Calculations on TiNb2Fe2Pd [#107] with GAM (remark: doubtful: the cells may be in different spin or electronic states, so their differences needn't come from the stated change) yield an E_mix (ref. Ti3Fe2Pd and Nb3Fe2Pd, both P4/mmm) of 43.84 meV/atom.